Computed values

| compound | symmetry | case | theory | remark | result |
|---|---|---|---|---|---|
| ScSiO | R-3m | - | r2SCAN | - | density 3.363 g/cm³; mean distance to the nearest neighbour 2.189 Å; lattice constant a 3.611 Å; lattice constant c 23.36 Å; mean distance from the Sc site to its 4 nearest neighbours 2.133 Å |
| tetragonal Al3Co4 | I4/mmm, no. 139 | - | PET-OMat-S (machine-learned potential) | - | shear modulus (Hill average) 72.60 GPa; Young's modulus (Hill average) 186.4 GPa; elastic constant C11 190.2 GPa; elastic constant C12 131.8 GPa; elastic constant C13 120.8 GPa; elastic constant C33 169.1 GPa |
| tetragonal Mo5Ti3 | P4/mmm, no. 123 | - | EAM (force field) | - | elastic Debye temperature 449.0 K |
| rhombohedral VTa2HfC3 | R3m, no. 160 | - | PBEsol | - | volume 12 Å³ per atom |
| tetragonal In2AuPtLa | P4/nmm, no. 129 | - | PET-OMat-S (machine-learned potential) | - | volume 24 Å³ per atom |
| rhombohedral CdH12TeO9 | R3, no. 146 | at 3 GPa | HSE06 | - | volume 9 Å³ per atom |
| Ba2IrO6 | Fm-3m | +3% biaxial strain in the (110) plane | r2SCAN | - | computed band gap 0.0 eV |
| monoclinic VW3O8 | Pm, no. 6 | on the lattice of Ti3VO8 | PBEsol | - | net magnetic moment 0.1 μB per atom |
| trigonal W2Sn2S3Se5 | P3m1, no. 156 | - | r2SCAN+rVV10 | - | density of states within about 0.4 eV of the Fermi level 0.267 states/eV per atom |
| PbCd2HgSe4 | Ama2 | - | HSE06 | - | energy relative to the I-42m order 1.306 meV/atom |
| trigonal Ca6SO2Cl6 | P-31m, no. 162 | - | r2SCAN+D3(BJ) | - | bulk modulus 29 GPa |
| orthorhombic Ni4PdPtRu2 | Pmm2, no. 25 | - | LDA | - | density of states within about 0.2 eV of the Fermi level 1.742 states/eV per atom |
| tetragonal W7BaO9 | P4/mmm, no. 123 | - | PET-OMAD-S (machine-learned potential) | - | shear modulus (Hill average) 108.2 GPa; Young's modulus (Hill average) 283.2 GPa; elastic constant C11 538.0 GPa; elastic constant C12 140.9 GPa; elastic constant C13 128.0 GPa; elastic constant C33 386.3 GPa |
| ZrTaW2C4 | C2/m | at 1.5 GPa | r2SCAN | - | density of states within about 0.2 eV of the Fermi level 0.214 states/eV per atom |
| PdNSe2F6 | Cmmm | - | r2SCAN+D3(BJ) | - | density 4.213 g/cm³; mean distance to the nearest neighbour 1.832 Å; lattice constant a 7.532 Å; lattice constant b 7.690 Å; lattice constant c 5.340 Å; mean distance from the Se site to its first shell of neighbours 1.645 Å |
| hexagonal TiRbBr3 | P6_3/mmc, no. 194 | - | MN15-L | - | computed band gap 0.0 eV |
| tetragonal PbTiBa2O6 | P4/mmm, no. 123 | - | r2SCAN | - | computed smallest direct gap 0.760 eV |
| cubic Ni7Rh | Fm-3m, no. 225 | - | r2SCAN | - | volume 11 Å³ per atom |
| trigonal Y2CAt2 | P-3m1, no. 164 | - | rev-vdW-DF2 | - | volume 28 Å³ per atom |
| Rh3NiGa2 | P-3m1 | -1% uniaxial strain along [1-100] | BEEF-vdW | - | density of states within about 0.2 eV of the Fermi level 0.803 states/eV per atom; spin polarisation near the Fermi level -47.91 %; largest spin moment on one atom 0.704 μB |
| tetragonal Cu6PtNb2Ti | P4mm, no. 99 | - | PET-OMat-S (machine-learned potential) | - | bulk modulus 147 GPa |
| NbSeSH | R3m | -1.5% uniaxial strain along [11-20] | HSE06+D3 | - | computed smallest direct gap 2.802 eV; hole mass (harmonic mean over directions) 0.704 m_e; energy relative to the unstrained cell 2.525 meV/atom; uniaxial stress, positive in tension -3.376 GPa |
| rhombohedral Co8TiY3 | R3m, no. 160 | - | optB88-vdW | doubtful: it includes the strain energy of another functional's geometry | formation energy -0.2 eV per atom |
| rorisite (CaFCl) | P4/nmm | - | LDA | - | computed band gap 5.4 eV |